First-principles data

transition-state theory on optB88-vdW//r2SCAN+rVV10 (no better than guessing on published processes) run on bare Cu(111) versus amorphous SiO2 with 4.1 OH per nm², initial uptake of TiI4 with no inhibitor, precursor at 10 Pa (remark: r2SCAN+rVV10 missed its lab check on sticking probabilities; first steps on ideal surfaces, not a film's selectivity; one patch of a glass that a learned potential made; the limits are for a further step that takes 1 s or no time; the slab has a lower form; this approach missed its lab check on selectivity; uptake on Cu(111) may be too high; uptake on SiO2 may be too low) finished: lower bound on log10 of the ratio of uptake rates, Cu(111) to SiO2, at 550 °C = -0.6, upper estimate of log10 of the uptake rate on Cu(111) relative to SiO2 at 550 °C = 2.7